Calculated properties

Hg₃SeTe₂ (space group Cc)
functional: DFT-r2SCAN
a-axis length: 7.894 Å
lattice constant b: 13.69 Å
c: 7.893 Å
density: 7.729 g/cm3
mean nearest-neighbor separation: 2.743 Å
β (conventional cell): 109.4 deg

Ga2Al6N6AsP (space group Cm), +1% uniaxial strain along [100]
functional: DFT-PBEsol
calculated bandgap energy: 0.00 eV

BeLi2SiTe4 (space group I-42m)
functional: MACE-MPA-0 (machine-learned potential)
K0: 31 GPa

AlNiNbTa (space group F4̄3m), lattice fixed to that of TaMoNiAl
functional: DFT-PBEsol
density of electronic states g(E) within roughly 0.2 eV on either side of the Fermi level: 1.349 states/eV per atom
average vF: 2.298 10⁵ m/s
Voigt–Reuss–Hill shear modulus: 34.14 GPa
polycrystalline Young's modulus (Hill): 97.00 GPa
C11: 240.7 GPa
C12: 184.7 GPa

IrRuMoO₆ (space group P3m1)
functional: PET-OMat-S (machine-learned potential)
average volume per atom: 10.0 Å³ per atom

CsHgInCl6 (space group P312)
functional: evGW@r²SCAN
calculated bandgap energy: 6.11 eV

Sc6ZnS2 (space group P-62m), P-62m order with 0% unlike pairs
functional: WC
density of electronic states g(E) within roughly 0.4 eV on either side of the Fermi level: 1.211 states/eV per atom

HgCN₂ (mercury(II) cyanamide) (space group P2₁/c), at a pressure of 8 GPa
functional: r²SCAN+rVV10
harmonic mean of the directional hole effective masses: 1.645 m_e

In₂Sc₆CN (space group P4/mmm)
functional: SevenNet-0 (machine-learned potential)
K0: 98 GPa

Ga4BP5 (space group R3m)
functional: DFT-HSE06
formation energy from the elements: -0.34 eV per atom

Zr₃MnO (space group Cmcm)
functional: DFT-PBEsol
remark: without LO-TO splitting
highest-frequency Γ mode without LO–TO splitting: 409 cm⁻¹

Ti₂TaSiC₄ (space group P3m1), (101̄0)-plane biaxial strain: -4.5%, cell clamped out of plane
functional: AM05
calculated bandgap energy: 0.00 eV